Simulation summary

- Ti₂Ge (titanium germanide) [I4/mcm, #140], (1 0 1) surface plane, 3.9 Å film: r2SCAN surface energy per unit area 1.9 J m⁻²
- Rh₂ZnGe (rhodium zinc germanide) [P4/mmm, #123], (1 1 0) surface plane, 4.2 Å film: r2SCAN surface energy per unit area 1.5 J m⁻²
- VW₅Mo₆ intermetallic [Immm, #71], (0 0 1) surface plane, 19.9 Å film: r2SCAN+SOC (remark: doubtful: it includes the strain energy of another functional's geometry) surface energy per unit area 3.3 J m⁻²
- HgCsFCl₂ (0 1 0) surface [P2₁/m, #11], 4.5 Å film: PBEsol (remark: doubtful: the cells may differ in a second way, such as a distortion that only some of them made, so their differences needn't come from the stated change) surface energy per unit area 0.1 J m⁻²
- FePd₂Ni₅ intermetallic [I4/mmm, #139], (1 0 0) surface plane, 5.5 Å film: HSE12s (remark: doubtful: it includes the strain energy of another functional's geometry) surface energy per unit area 0.9 J m⁻²
- PdNi₂Al₃ intermetallic [P4/mmm, #123], (1 1 0) surface plane, 10.3 Å film: PBEsol surface energy per unit area 1.7 J m⁻²
- CuSbS (0 1 0) surface [Pnma, #62], 5.9 Å film: SevenNet-0 (machine-learned potential) surface energy per unit area 0.2 J m⁻²
- Co₂In₃ intermetallic [P-3m1, #164], (0001) surface plane, 10.5 Å film: PBEsol surface energy per unit area 1.2 J m⁻²
- ZrTaSi (zirconium tantalum silicide) [P4/nmm, #129], (1 0 0) surface plane, 5.7 Å film: optB88-vdW (remark: doubtful: it includes the strain energy of another functional's geometry) surface energy per unit area 2.5 J m⁻²
- Zn₃MgSSe₃ (0 1 0) surface [Cm, #8], 10.0 Å film: HSE06 surface energy per unit area 0.4 J m⁻²
- TiVMo₂N₄ (titanium vanadium molybdenum nitride) [P-6m2, #187], (11-20) surface plane, 4.2 Å film: r2SCAN+SOC surface energy per unit area 2.8 J m⁻²
- Bi₂Se₂Te (0 1 0) surface [Immm, #71], 8.7 Å film: PET-OMat-S+D3(BJ) (machine-learned potential) surface energy per unit area 0.4 J m⁻²
- CoCuAl intermetallic [P2₁/m, #11], (1 0 0) surface plane, 3.8 Å film: HSE06 (remark: doubtful: it includes the strain energy of another functional's geometry) surface energy per unit area 1.7 J m⁻²
- ordered In₀.₅Ga₀.₅F₃ (11-20) surface [R-3, #148], 7.8 Å film: PET-MAD-S 1.6 (machine-learned potential) surface energy per unit area 0.8 J m⁻²
- Mg2Ir3Zn3 [Amm2], (010) surface, 5.9 Å film: SCAN+rVV10 (remark: doubtful: it includes the strain energy of another functional's geometry) surface energy per unit area 1.9 J m⁻²
- La₃Rh₂In₃ intermetallic [C2/m, #12], (0 1 0) surface plane, 11.9 Å film: r2SCAN surface energy per unit area 1.2 J m⁻²
- Pd₃Ag₂Sn intermetallic [P2/m, #10], (0 0 1) surface plane, 6.9 Å film: rev-vdW-DF2 (remark: doubtful: it includes the strain energy of another functional's geometry) surface energy per unit area 1.0 J m⁻²
- FeCoSi [Pnma], (010) surface, 3.7 Å film: PBEsol+SOC surface energy per unit area 2.3 J m⁻²
- ordered CuTe₀.₅Se₁.₅ (0 1 0) surface [Cc, #9], 11.4 Å film: PET-OMat-S (machine-learned potential) surface energy per unit area 0.1 J m⁻²
- RbAlS₂ (rubidium aluminum sulfide) [Ama2, #40], (1 1 0) surface plane, 7.8 Å film: HSE06 surface energy per unit area 0.6 J m⁻²
- Nb₃VGa₂C₂ (niobium vanadium gallium carbide) [P3m1, #156], (11-20) surface plane, 7.7 Å film: r2SCAN+D3(BJ) (remark: doubtful: it includes the strain energy of another functional's geometry) surface energy per unit area 2.9 J m⁻²
- YScTe₃ (yttrium scandium telluride) [P2₁/m, #11], (0 1 0) surface plane, 4.2 Å film: PBEsol surface energy per unit area 0.5 J m⁻²
- RuPt [P4/nmm], (110) surface, 7.6 Å film: HSE06 (remark: doubtful: it includes the strain energy of another functional's geometry) surface energy per unit area 2.8 J m⁻²
- Sc₃Ru₂Cu intermetallic [P4/mmm, #123], (1 1 0) surface plane, 9.1 Å film: HSE06 (remark: doubtful: it includes the strain energy of another functional's geometry) surface energy per unit area 1.9 J m⁻²
- hcp Ag [P63/mmc], (10-11) surface, 6.6 Å film: BLYP (remark: doubtful: it includes the strain energy of another functional's geometry) surface energy per unit area 0.5 J m⁻²; vs experiment: Ag (Fm-3m): mean surface energy = 1.13 J/m² (solid-vapor)
- Zr₅Fe₄Co intermetallic [P4/mmm, #123], (1 1 0) surface plane, 4.4 Å film: MACE-MPA-0 (machine-learned potential) surface energy per unit area 1.7 J m⁻²
- AgCuAl [I4mm], (100) surface, 6.3 Å film: EAM (force field) surface energy per unit area 1.3 J m⁻²
- Hf₃Ge₂ (hafnium germanide) [P4/mbm, #127], (1 0 1) surface plane, 9.7 Å film: PBEsol surface energy per unit area 2.3 J m⁻²
- YNi₄Ga₂Al intermetallic [R-3m, #166], (11-20) surface plane, 4.0 Å film: r2SCAN surface energy per unit area 1.7 J m⁻²
- InSn intermetallic [P-6m2, #187], (11-20) surface plane, 9.7 Å film: r2SCAN (remark: doubtful: it includes the strain energy of another functional's geometry) surface energy per unit area 0.4 J m⁻²
- Fe₂Ni₅ intermetallic [C2/c, #15], (1 0 0) surface plane, 10.9 Å film: EAM (force field) surface energy per unit area 2.1 J m⁻²
- Zr₂TiRh₃ intermetallic [Immm, #71], (0 0 1) surface plane, 14.6 Å film: r2SCAN surface energy per unit area 1.6 J m⁻²